Formula	Symmetry	Method	Occupation n_3d per Zn atom	Occupied Zn 3d band center relative to the Fermi level [eV]
orthorhombic Sc2PdPt2Zn	Ibam	DFT (r2SCAN)	10	-7.59